Calculated properties

1. sinoite (disilicon dinitride oxide), Al–B defect pair (AlSi–BSi), charge +1, spin 3/2, about C1 symmetry, nucleus: N with 2 Si at 1.77 Å and 1 Al at 1.90 Å, 2.99 Å from the atom with the most spin: r2SCAN on HSE06 geometries ¹⁴N NQCC 3.50 MHz, N↑ − N↓ in the atom's Voronoi cell 0.634 electrons
2. the reaction SiHF2* → SiHF* + F* on Ir(100): r2SCAN+rVV10//rev-vdW-DF2 (remark: not checked against measurements) ΔE_rxn (species adsorbed separately) 0.57 eV
3. (CH₃)₂NNH₂ adsorbate on Rh(111) with a preadsorbed Me-amd density of 2.5 nm⁻², 1.57 nm² cell, Me-amd: N,N'-dimethylacetamidinate: r2SCAN+rVV10//rev-vdW-DF2 (remark: the same calculation in rev-vdW-DF2 missed its lab check on clean surfaces; the slab's lower magnetic state isn't used; the clean surface's cell may differ in width) E_ads − E_ads(clean surface), positive if weaker 0.64 eV
4. zirconium orthosilicate (I4₁/amd, No. 141), Sr replacing Zr (SrZr): HSE (remark: the host's gap may be too narrow) (0/-2) thermodynamic transition level above the valence band edge 0.87 eV, (0/-2) thermodynamic transition level below the conduction band edge 5.58 eV
5. gaseous BCl2(hfac)⁺, doublet, cation of: dichloro(hexafluoroacetylacetonato)borane: ωB97X-D3(BJ) Hirshfeld charge of the boron atom 0.22 e, charge on each chlorine atom by Hirshfeld partitioning 0.18 e, Hirshfeld charge on the hexafluoroacetylacetonato ligand 0.42 e, Hirshfeld spin density on B 0.02, Hirshfeld ρ_s per Cl atom 0.49, hfac ligand Hirshfeld spin population 0.00
6. gallium(III) nitride (P6₃mc, No. 186), (10-10) cleavage with Cu occupying interstitial sites on the fracture plane, wurtzite structure, 1.51 Cu per nm² or 1 per 4 primitive cells of the plane, neutral cell, cut between atomic planes 1.84 Å apart, with Ga and N outermost on both sides, with Cu in the crystal before cleaving: r²SCAN net Bader charge of copper 0.41 e, closest Cu-N contact 2.004 Å, expansion perpendicular to the sheet 0.13 Å
7. the gas-phase dissociative ionization e⁻ + CrO2(NEtMe)2 → CrO(NEtMe)2⁺ + O + 2 e⁻: ωB97M-V//ωB97X-D3(BJ) (remark: not checked against measurements; the double hybrid and the other functionals disagree; spin-contaminated) thermochemical onset at 0 K 11.62 eV
8. Cl diffusion along the (10-12)[1-210] symmetric tilt grain boundary in hcp Ru: RPBE (remark: the same calculation in r2SCAN missed its lab check) relative stability of substitutional Cl (energy above the lowest-energy Cl state there) 0.00 eV, energy of the Cl–vacancy complex on Ru sites above the most stable Cl configuration there 0.56 eV, excess energy of interstitial or interstitialcy Cl over the most favorable Cl state there 1.00 eV